Calculated properties

## SrCuNiP2 (I-4m2), Zn substituting for Ni, 1 in 5
r2SCAN+rVV10 results
N(E) within ~0.4 eV of EF: 0.268 states/eV per atom

## HfTa2AlC4 (No. 1)
r2SCAN results
ΔHf: -0.61 eV/atom

## γ-tungsten trioxide
HSE06 results
calculated width of the largest electronic gap close to EF: 2.696 eV
calculated HOMO-LUMO energy gap ΔEHL: 2.696 eV
measured: band gap = 2.7 eV (n-type)

## GaAl7P7As (No. 8)
r2SCAN results
lattice parameter a: 25.50 angstrom
b: 3.890 angstrom
cell parameter along the c axis: 6.735 angstrom
angle β between the conventional lattice vectors a and c: 95.03 deg

## MoRu (C2), (100) surface, 10.5 Å film
r2SCAN results
N(E) within ~0.2 eV of EF: 0.992 states/eV per atom

## ordered Hg0.25Zn0.75S (No. 31), substitutional cadmium on the zinc site (site 1 of 2), sublattice concentration 1/12
r2SCAN results
lattice parameter a: 7.813 angstrom
b: 6.793 angstrom
cell parameter along the c axis: 6.436 angstrom
mean distance between the dopant and its 4 nearest neighbours: 2.510 angstrom
relative change in volume per atom: 1.697 %

## NbNiSi2 (P4/nmm), neutral Si vacancy (8-fold site), 32-atom cell
PBEsol results
average outward displacement of the defect's nearest neighbors: 0.000 angstrom
largest atomic shift in the host crystal: 0.068 angstrom

## SrAu2P (No. 119), (100) face, 8.7 Å thick layer
rVV10 results
work function φ: 3.78 eV

## Ta (Im-3m)
r2SCAN results
lattice parameter a: 3.309 angstrom
measured: a = 3.3 Å (cubic)

## AgInSe2O8 (C2/m), neutral O vacancy (site 3 of 3), 36-atom cell
PBE0 results
calculated width of the largest electronic gap close to EF: 3.759 eV
calculated HOMO-LUMO energy gap ΔEHL: 3.759 eV

## ordered Ge0.75Si0.25 (No. 11), neutral silicon antisite on the germanium site (site 1 of 3), (001) biaxial strain ε = +2% (a {10-10} plane of the underlying hexagonal structure), 32 atoms per cell, germanium-rich conditions
PBEsol results
defect formation enthalpy ΔHf: -0.07 eV

## CaWO4 (calcium tungstate) (No. 141), substitutional nitrogen on the oxygen site, sublattice concentration 1/24
r2SCAN results
substitution energy: 5.25 eV

## BeAg2SnTe4 (I-42m), Pb substituting for Ag, 1 in 8
PBEsol results
substitution energy: 0.49 eV

## Zr3MoRh2 (No. 123), neutral molybdenum antisite on the zirconium site (8-fold site), 24-site supercell
MS-PBEl results
N(E) within ~0.4 eV of EF: 0.852 states/eV per atom

## Co2ZrSi2 (No. 139), substitutional cadmium on the zirconium site, sublattice concentration 1/5
BEEF-vdW results
N(E) within ~0.4 eV of EF: 0.581 states/eV per atom

## In3Ga5Al2P6As4 (No. 5)
M06-2X results
calculated band gap: 4.11 eV